DFT results

anatase (TiO2), Fe replacing Ti (Fe(Ti)), charge +1, spin 3/2, about D2d symmetry, nucleus: Ti with 6 O at 1.91 to 2.01 Å, 3.8 Å from the atom with the most spin, mean of 4 alike by DD-PBE0 on HSE06 geometries (remark: hardly checked against measurements for such a metal; a lower, rearranged state exists) => A_iso(⁴⁷Ti) -0.45 MHz, titanium-47 axial hyperfine parameter b, defined by A∥ = a + 2b -0.11 MHz